Simulation summary

compound	symmetry	system	functional	remark	result
La2ZnPtO6	R-3	-	vdW-DF3-opt1	-	electron band mass 1.27 m_0
orthorhombic Al4Co2Ru3Ta	Amm2, No. 38	(0 1 0) surface plane, 8.4 Å slab	BEEF-vdW	-	vacuum work function 4.87 eV
12H-CdI2	P-3m1	sheet, 1 layer	vdW-DF-cx	-	conduction band minimum below the vacuum level 3.98 eV
orthorhombic CaMg2Rh	Pnma, No. 62	neutral Mg antisite on the Ca site, periodic cell with 32 atoms	DFT (r2SCAN)	-	average nearest-neighbor outward relaxation at the defect site -0.072 Å; maximum atomic displacement in the host lattice 0.120 Å
monoclinic Fe2Ni3Pt4	C2/m, No. 12	neutral Fe antisite on the Ni site (next to 4 Fe and 8 Pt), periodic cell with 36 atoms	DFT (r2SCAN)	-	electronic DOS in a window of about ±0.4 eV centered on the Fermi energy 0.741 states/eV per atom; spin polarisation near the Fermi level -60.17 %; total magnetic moment per cell 43.49 μ_B; max. atomic spin moment ms 3.379 μ_B
Sr2FeNiO6	Fm-3m	neutral Fe-on-Ni antisite, 40-atom cell	DFT (PBEsol)	doubtful	electronic DOS in a window of about ±0.4 eV centered on the Fermi energy 0.378 states/eV per atom; spin polarisation near the Fermi level -21.98 %; total magnetic moment per cell 19.27 μ_B
trigonal F6OsRb2	P-3m1, No. 164	neutral F vacancy, periodic cell with 27 atoms	hybrid DFT (HSE06)	-	electronic DOS in a window of about ±0.4 eV centered on the Fermi energy 0.001 states/eV per atom; total magnetic moment per cell 7 μ_B; max. atomic spin moment ms 1.728 μ_B
monoclinic ordered Zr0.5Ti1.5VC3	C2/m, No. 12	(1 1 0) surface plane, 8.7 Å slab	BLYP	-	vacuum work function 3.32 eV